DFT results

- SiH₄/H-diamond(111) adsorption system (one H per top C atom), coverage 1.14 × 10¹⁴ cm⁻², molecular state: RPBE-D3//r²SCAN+rVV10 (remark: not checked against measurements) adsorption energy (negative if bound) -0.17 eV
- reaction Al(CH3CH(CH2)CH3)* → Al* + CH3CH(CH2)CH3* on Al/Sc-terminated Al3Sc(111) precovered with 13.8 Al per nm², surface cell area 1.16 nm²: harmonic transition-state theory on RPBE//rev-vdW-DF2 log10 of the forward rate constant in s⁻¹ (200 °C) 2.6, log10 of the forward rate constant in s⁻¹ (300 °C) 4.3, log10 of the forward rate constant in s⁻¹ (400 °C) 5.5, log10 of the backward rate constant in s⁻¹ (300 °C, per site at unit coverages) 9.7
- amorphous SiO₂ carrying 2.1 O-bound trimethylsilyl groups and 2.1 OH on each square nanometer, etch step (*O)3Si(OH) + H2O(g) → (*O)2Si(OH)2 + *OH (H2O breaking the Si-O back bond), surface Si with pre-reaction bonds to O of 1.60, 1.61, 1.62 and 1.65 Å, of which the 1.65 Å one breaks, lateral cell area 1.45 nm²: r²SCAN+rVV10 (remark: one patch of a glass that a learned potential made; one site of one small amorphous model) Si-O distance at the transition state (a bond that the reaction forms) 1.71 Å, O-H distance at the transition state (a bond that the reaction forms) 1.95 Å, O-H distance at the transition state (a bond that the reaction breaks) 1.00 Å, Si-O distance at the transition state (a bond that the reaction breaks) 2.64 Å, lower bound on the transition state's imaginary frequency 291 cm-1
- clean Si(001)-(2×1) surface with Ge as the topmost atomic layer, reaction Sn (second layer) + Ge (top layer) → Sn (top layer) + Ge (second layer) (direct exchange between the top two layers; the two bonded atoms swap places directly, with no adatom or vacancy to help), 2.36 nm² surface cell: HSE06-D3(BJ)//r²SCAN+rVV10 (remark: not checked against measurements; a bare dimer is flat rather than buckled in some state) reaction energy -0.23 eV, reaction energy (to the product, at the best site found) -0.36 eV
- pair of neutral Ru and Xe atoms in vacuum, lowest-energy electronic state found: scalar-relativistic r²SCAN energy of the next electron configuration found above the lowest (1.3 Å apart) 0.47 eV, energy of the next electron configuration found above the lowest (1.4 Å apart) 0.97 eV, energy of the next electron configuration found above the lowest (1.5 Å apart) 0.58 eV, energy of the next electron configuration found above the lowest (1.6 Å apart) 0.16 eV, energy of the next electron configuration found above the lowest (1.8 Å apart) 0.07 eV, energy of the next electron configuration found above the lowest (2 Å apart) 0.09 eV
- gas-phase reaction CH3CH(CH3)NCH2 → CH3CHNCH2 + CH3: RPBE//PBE0-D3(BJ) (remark: not checked against measurements) reaction enthalpy at 298 K 260.8 kJ/mol
- B substitutional at the S site of freestanding single-layer 1T-SnS₂: rev-vdW-DF2 (remark: the same atoms are lower as another defect; such values missed their lab check) transition level above valence band (+2/+1) -0.28 eV, transition level below conduction band (+2/+1) 1.77 eV, transition level relative to the vacuum level (+2/+1) -7.23 eV, transition level above valence band (+1/-1) 1.02 eV, transition level below conduction band (+1/-1) 0.47 eV, transition level relative to the vacuum level (+1/-1) -5.93 eV
- Ni-terminated δ-Ni₂Si(100) with Mo substituted for one Si atom 0.6 Å below the surface, unit cell with b < a < c: r²SCAN+rVV10 on rescaled rev-vdW-DF2 geometries (remark: the same calculation in rev-vdW-DF2 missed its lab check on pure metals; the clean slab may be magnetic) substitution energy (Mo taken from solid Mo, Si returned to solid Si) 2.77 eV